Compound & System & Method & Pt 6s character of the vertically ionized orbital [%] & Pt 5d character of the vertically ionized orbital [%] & O 2p character of the vertically ionized orbital [%] & r_rms of the orbital vacated on vertical ionisation [Å] \\
\hline
gaseous PtO & name: platinum monoxide & ωB97M-V//ωB97X-D3(BJ) & 49 & 35 & 13 & 1.4 \\